DFT results

When an O atom (bonded to 2 In and 2 Zn; 3.04 Å from the defect) at an O vacancy (charge +2; the missing O was bonded to 3 In; nearest metals In at 2.3 Å, In at 2.7 Å, In at 2.8 Å, Zn at 2.9 Å and Zn at 3.0 Å) in a-InZnO (In:Zn = 2:1) is calculated with HSE06 on r²SCAN geometries (remark: such values missed their lab check; a learned potential made the glass; includes a lasting rearrangement of the glass), the nuclear quadrupole coupling constant C_Q of ¹⁷O is 3.95 MHz. When an O atom (bonded to 4 Zn at 1.93 to 2.01 Å) in amorphous Ga-Zn oxide (Ga:Zn = 1:5) (defect-free, quenched sample 3) is calculated with r²SCAN with semicore states (remark: such values missed their lab check; a learned potential made the glass), the nuclear quadrupole coupling constant C_Q of ¹⁷O is 2.64 MHz. We ran HSE06 on r²SCAN geometries on an O atom (bonded to 4 In; 3.49 Å from the defect) at interstitial H (charge -1; as a hydroxyl; nearest metals In at 2.8 Å, In at 2.9 Å, Ga at 2.9 Å, In at 3.0 Å and In at 3.1 Å) in a-InGaO (In:Ga = 2:1) (remark: such values missed their lab check; a learned potential made the glass; metals trap two of the electrons, and in HSE06 such forms are almost never as stable as charge +1; includes a lasting rearrangement of the glass; the sign means little, as η is near 1) and found that its nuclear quadrupole coupling constant C_Q of ¹⁷O is -1.83 MHz. We ran r2SCAN on an O atom (bonded to 2 Ga and 1 Zn; 2.51 Å from the defect) at an O vacancy holding one H (charge +1; as H on metal; the missing O was bonded to 2 Ga and 1 Zn; nearest metals Ga at 1.6 Å, Zn at 2.3 Å, Ga at 2.8 Å, Ga at 2.8 Å and Ga at 3.2 Å) in amorphous Ga-Zn oxide (Ga:Zn = 5:1) (remark: such values missed their lab check; a learned potential made the glass) and found that its nuclear quadrupole coupling constant C_Q of ¹⁷O is 5.57 MHz and its electric field gradient asymmetry parameter is 0.54. When an O atom (of a hydroxyl; neighbours Ga at 1.93 Å (which has 5 O), Ga at 2.09 Å (4 O); H at 0.973 Å; 0.97 Å from the defect) at interstitial H (charge -1; as a hydroxyl; nearest metals Ga at 2.4 Å, Ga at 2.5 Å, Ga at 2.6 Å, Ga at 2.8 Å and Zn at 3.0 Å) in a-GaZnO (Ga:Zn = 2:1) is calculated with LAK on r²SCAN geometries (remark: such values missed their lab check; a learned potential made the glass; metals trap two of the electrons; includes a lasting rearrangement of the glass), the nuclear quadrupole coupling constant C_Q of ¹⁷O is -5.93 MHz and the electric field gradient asymmetry parameter is 0.41. We ran LAK on r²SCAN geometries on an O atom (bonded to 1 In and 2 Ga at 1.85 to 2.10 Å) (the higher in coupling of 2 such) in a-InGaO (In:Ga = 1:2) (defect-free, quenched sample 7) (remark: such values missed their lab check; a learned potential made the glass) and found that its nuclear quadrupole coupling constant C_Q of ¹⁷O is 4.82 MHz. We ran HSE06 on r²SCAN geometries on an O atom (bonded to 2 In and 2 Zn; to 2 In and 1 Zn without the defect; 2.51 Å from the defect) at an O vacancy holding two H (charge 0; as two H on metals; the missing O was bonded to 2 In and 2 Zn; nearest metals In at 2.1 Å, Zn at 2.3 Å, In at 2.4 Å, Zn at 2.6 Å and Zn at 3.7 Å) in amorphous In-Ga-Zn-O (In:Ga:Zn = 5:1:3) (remark: such values missed their lab check; a learned potential made the glass) and found that its nuclear quadrupole coupling constant C_Q of ¹⁷O is 2.54 MHz. When an O atom (bonded to 3 In and 1 Zn; 3.10 Å from the defect) at an O vacancy with one H 3.7 Å away (charge -1; as H on metal; the missing O was bonded to 1 In, 1 Ga and 2 Zn; the metals nearest to the vacant site are Zn at 1.6 Å, In at 2.0 Å, In at 2.2 Å, Zn at 2.3 Å and Ga at 3.0 Å) in amorphous In-Ga-Zn-O (In:Ga:Zn = 4:2:3) is calculated with r2SCAN (remark: such values missed their lab check; a learned potential made the glass; it may ionize in a larger cell; metals trap two of the electrons, and in HSE06 such forms are almost never as stable as charge +1), the nuclear quadrupole coupling constant C_Q of ¹⁷O is 2.73 MHz and the electric field gradient asymmetry parameter is 0.57. When an O atom (bonded to 1 In, 1 Ga and 1 Zn; 1.65 Å from the defect) at interstitial H (charge +1; as a hydroxyl; nearest metals Zn at 2.2 Å, In at 2.4 Å, In at 2.6 Å, Ga at 2.6 Å and In at 2.9 Å) in amorphous In-Ga-Zn-O (In:Ga:Zn = 3:1:1) is calculated with LAK on r²SCAN geometries (remark: such values missed their lab check; a learned potential made the glass), the nuclear quadrupole coupling constant C_Q of ¹⁷O is -4.10 MHz. We ran HSE06 on r²SCAN geometries on an O atom (bonded to 1 In and 3 Zn; 3.52 Å from the defect) at an O vacancy with one H 2.2 Å away (charge -1; as H on metal; the missing O was bonded to 1 In, 1 Ga and 1 Zn; the metals nearest to the vacant site are In at 1.6 Å, Ga at 1.7 Å, Zn at 2.5 Å, Zn at 2.7 Å and Ga at 3.7 Å) in non-crystalline InGaZnO4 (remark: such values missed their lab check; a learned potential made the glass; metals trap two of the electrons, and in HSE06 such forms are almost never as stable as charge +1) and found that its nuclear quadrupole coupling constant C_Q of ¹⁷O is 1.54 MHz. When an O atom (bonded to 2 Ga and 1 Zn; 3.97 Å from the defect) at an O vacancy holding one H (charge -1; as H on metal; the missing O was bonded to 2 Ga and 1 Zn; nearest metals Ga at 1.2 Å, Ga at 1.8 Å, Zn at 2.1 Å, Ga at 3.4 Å and Ga at 3.7 Å) in a-GaZnO (Ga:Zn = 1:1) is calculated with LAK on r²SCAN geometries (remark: such values missed their lab check; a learned potential made the glass; metals trap two of the electrons), the nuclear quadrupole coupling constant C_Q of ¹⁷O is 5.34 MHz. When an O atom (bonded to 3 In and 1 Zn; 3.05 Å from the defect) at an O vacancy (charge +2; the missing O was bonded to 2 In and 1 Ga; nearest metals Ga at 2.1 Å, In at 2.4 Å, In at 2.4 Å, Zn at 2.9 Å and In at 3.5 Å) in amorphous In-Ga-Zn-O (In:Ga:Zn = 10:1:1) is calculated with HSE06 on r²SCAN geometries (remark: such values missed their lab check; a learned potential made the glass), the nuclear quadrupole coupling constant C_Q of ¹⁷O is 4.33 MHz.